We ran r2SCAN+rVV10//rev-vdW-DF2 on the elementary step (CH₃)₂NNH₂* → N(CH₃)₂* + NH₂* over Ru(0001) in the presence of 9.8 preadsorbed CO species per nm² (slab cell with a surface area of 1.02 nm²) (remark: the same calculation in rev-vdW-DF2 missed its lab check on clean surfaces' barriers; the layer rearranges into a higher form than its reference, and a lower one may exist) and found that its activation barrier from the adsorbed reactant is 1.17 eV and its energy of the transition state less that on the clean surface, both relative to the gas is 1.02 eV. When the splitting of surface-bound CH₃OH into surface-bound CH₂OH and H on the rhodium (211) surface already carrying 1.7 ethylcyclopentadienyl ligands per square nanometer (slab cell with a surface area of 1.78 nm²) is calculated with optB88-vdW//rev-vdW-DF2 (remark: the same calculation in rev-vdW-DF2 missed its lab check on clean surfaces' barriers), the activation barrier from the adsorbed reactant is 0.66 eV and the reverse activation barrier from the separately adsorbed products is 0.84 eV. We ran r2SCAN+rVV10//rev-vdW-DF2 on the reaction Ir(MeCp)(cod)* → Ir(cod)* + (MeCp)* on Ir(111) precovered with 1.2 (MeCp) per nm² (1.61 nm² cell, cod: 1,5-cyclooctadiene) (remark: the same calculation in rev-vdW-DF2 missed its lab check on clean surfaces' barriers; the path may rise further; only an estimate, as no saddle converged) and found that its activation barrier from the adsorbed reactant is 1.31 eV.